When an O atom (bonded to 1 In and 2 Ga; 3.82 Å from the defect) at interstitial H (charge +1; as a hydroxyl; nearest metals Ga at 2.4 Å, Ga at 2.7 Å, Zn at 2.7 Å, Ga at 2.8 Å and Ga at 3.2 Å) in InGaZnO₄ in the amorphous phase is calculated with HSE06 on r2SCAN geometries (remark: such values missed their lab check; a learned potential made the glass; includes a lasting rearrangement of the glass), the nuclear quadrupole coupling constant C_Q of ¹⁷O is 5.77 MHz.

We ran r2SCAN+rVV10 on the etch step (*NH)2(*O)SiF + HCl(g) → (*NH)2SiClF + *OH (HCl breaking the Si-O back bond; NH in place of two of the site's O neighbours) on α-cristobalite SiO₂(101) slab terminated by 4.9 single Si–OH groups per nm² of surface (supercell cross-section 1.63 nm²) and found that its equilibrium length of the product's new Si-Cl bond is 2.07 Å and its equilibrium length of the product's new O-H bond is 0.97 Å.